Compound	System	Functional	Remark	Result
amorphous SiO2 film surface with an areal OH density of 4.1/nm²	H2 adsorbed on a full inhibitor layer of trimethoxy(phenyl)silane (bound by SiPh(OMe)3 + H* → SiC8H11O2* + CH4O; 2.1 per nm²), supercell area of 1.45 nm²	transition-state theory on HSE06-D3(BJ)//r²SCAN+rVV10	r2SCAN+rVV10 missed its lab check on layers' densities and losses; one patch of a glass that a learned potential made; the slab has a lower form	log10(k_des/s⁻¹) for molecular desorption at 150 °C 12.3; log10(k_des/s⁻¹) for molecular desorption at 250 °C 12.3; log10(k_des/s⁻¹) for molecular desorption at 350 °C 12.2; log10(k_des/s⁻¹) for molecular desorption at 450 °C 12.1
amorphous Si3N4 with 4.3 NH2 and 4.3 NH per nm²	(cyclopentadienyl)tris(dimethylamido)hafnium adsorbed on a full inhibitor layer of 1,2,4-triazole (bound by triazole + NH2* → C2H2N3* + NH3; 3.4 per nm²), 1.16 nm² cell	transition-state theory on rev-vdW-DF2//r²SCAN+rVV10	not checked against measurements; one patch of a glass that a learned potential made; the slab has a lower form; with estimated vibrations	log10(k_des/s⁻¹) for molecular desorption at 150 °C 12.9
bare W(110)	HfI4 adsorbed on a full inhibitor layer of (dimethylamino)trimethylsilane (bound by SiMe3(NMe2) → SiC5H14N* + ½ H2; 2.0 per nm²), 1.48 nm² cell	transition-state theory on optB88-vdW//r²SCAN+rVV10	not checked against measurements; it binds more strongly between the inhibitors; with estimated vibrations	log10(k_des/s⁻¹) for molecular desorption at 150 °C 11.6; log10(k_des/s⁻¹) for molecular desorption at 250 °C 12.8
amorphous Al2O3 film surface with an areal OH density of 7.2/nm²	MoO2Cl2 adsorbed on a full inhibitor layer of aniline (bound by aniline + OH* → C6H6N* + H2O; 4.5 per nm²), less one molecule per cell,, supercell area of 1.11 nm²	transition-state theory on optB88-vdW//r²SCAN+rVV10	not checked against measurements; one patch of a glass that a learned potential made; the slab has a lower form; with estimated vibrations	log10(k_des/s⁻¹) for molecular desorption at 250 °C 11.7
bare ruthenium(0001)	(cyclopentadienyl)tris(dimethylamido)hafnium adsorbed on a full inhibitor layer of 2,2,6,6-tetramethyl-3,5-heptanedione (enol) (bound by Hthd → C11H19O2* + ½ H2; 1.9 per nm²), supercell area of 1.57 nm²	transition-state theory on r²SCAN+rVV10	not checked against measurements; with estimated vibrations	log10(k_des/s⁻¹) for molecular desorption at 150 °C 12.1
Si(100)-2×1:H, with a single H on every dimer atom	butylphosphonic acid adsorbed, supercell area of 1.18 nm²	transition-state theory on optB88-vdW//r²SCAN+rVV10	not checked against measurements	log10(k_des/s⁻¹) for molecular desorption at 150 °C 9.8; log10(k_des/s⁻¹) for molecular desorption at 250 °C 11.5; log10(k_des/s⁻¹) for molecular desorption at 350 °C 12.6
bare Mo(110)	tricarbonyl(cycloheptatriene)molybdenum adsorbed on a full inhibitor layer of ethanol (bound by EtOH → C2H5O* + ½ H2; 5.9 per nm²), 1.54 nm² cell	transition-state theory on optB88-vdW//r²SCAN+rVV10	not checked against measurements; it binds more strongly between the inhibitors; with estimated vibrations	log10(k_des/s⁻¹) for molecular desorption at 150 °C 10.3; log10(k_des/s⁻¹) for molecular desorption at 250 °C 11.8; log10(k_des/s⁻¹) for molecular desorption at 350 °C 12.8
amorphous HfO2 with 6.7 OH per nm²	tetrakis(dimethylamido)hafnium adsorbed on a full inhibitor layer of 1,2,4-triazole (bound by triazole + OH* → C2H2N3* + H2O; 4.2 per nm²), less one molecule per cell,, 1.19 nm² cell	transition-state theory on r²SCAN+rVV10	not checked against measurements; one patch of a glass that a learned potential made; with estimated vibrations	log10(k_des/s⁻¹) for molecular desorption at 150 °C 12.5
bare Cu(111)	tricarbonyl(trimethylenemethane)ruthenium adsorbed on a full inhibitor layer of diethyl sulfide (bound by Et2S → C4H9S* + ½ H2; 2.7 per nm²), 1.48 nm² cell	transition-state theory on optB88-vdW//r²SCAN+rVV10	not checked against measurements; with estimated vibrations	log10(k_des/s⁻¹) for molecular desorption at 150 °C 12.9
clean TiN(100)	dicarbonyl(methylcyclopentadienyl)(nitrosyl)molybdenum adsorbed on a full inhibitor layer of acetic acid (bound by AcOH → C2H3O2* + ½ H2; 5.6 per nm²), supercell area of 1.78 nm²	transition-state theory on optB88-vdW//r²SCAN+rVV10	not checked against measurements; with estimated vibrations	log10(k_des/s⁻¹) for molecular desorption at 150 °C 12.0
OH-covered Cu2O(100) (5.6 bridging OH per nm²), a model for native Cu oxide	tetrakis(dimethylamido)hafnium adsorbed on a full inhibitor layer of ethanol (bound by EtOH + OH* → C2H5O* + H2O; 5.6 per nm²), less one molecule per cell,, supercell area of 1.43 nm²	transition-state theory on optB88-vdW//r²SCAN+rVV10	not checked against measurements; with estimated vibrations	log10(k_des/s⁻¹) for molecular desorption at 150 °C 10.2; log10(k_des/s⁻¹) for molecular desorption at 250 °C 11.9; log10(k_des/s⁻¹) for molecular desorption at 350 °C 13.0